At the DD-r2SCAN level, a Fe_Si center in beta-SiC (net spin moment: 3 μB for charge +1, 4 μB for charge 0) shows a mass-weighted displacement ΔQ between charge states +1 and 0 of 0.72 amu^½ Å and a largest shift in atomic position between the relaxed +1 and 0 charge states of 0.05 Å.